Simulation summary

crystal	system	theory	remark	NQCC C_Q for ¹⁷O [MHz]
low-density amorphous InGaZnO$_{4}$ (5.53 g/cm³)	O atom (bonded to 2 In and 2 Zn; 3.22 Å from the defect) at interstitial H (charge +1; as a hydroxyl; nearest metals Ga at 2.4 Å, In at 2.7 Å, Ga at 2.8 Å, Zn at 2.9 Å and In at 3.5 Å)	LAK on r2SCAN geometries	such values missed their lab check; a learned potential made the glass; the sign means little, as η is near 1	-2.63